(2×1)-reconstructed Si(100) with one H on every dimer atom after H→Cl exchange of 1.7 per nm², 1.18 nm² surface cell | r2SCAN+rVV10 | avg. Bader partial charge prior to modification, surface Si binding 1 added Cl: 0.68 e | mean net atomic charge (Bader) after modification, surface Si with 1 added Cl neighbors: 0.65 e | initial mean bond distance to back-bonded Si neighbors, intact bonds, for surface Si that takes up 1 added Cl: 2.373 Å | mean interatomic distance along intact Si–Si back bonds in the modified surface, for surface Si binding 1 added Cl: 2.374 Å
α-cristobalite SiO2(101) with 4.9 single silanols per nm², after adsorbing 0.6 HF per nm², 1.63 nm² cell | r2SCAN+rVV10 | mean Bader charge before the modification, lifted surface O bonded to 1 H of the added atoms: -1.46 e | mean Bader charge of lifted surface O bonded to 1 H from the added atoms, after modification: -1.19 e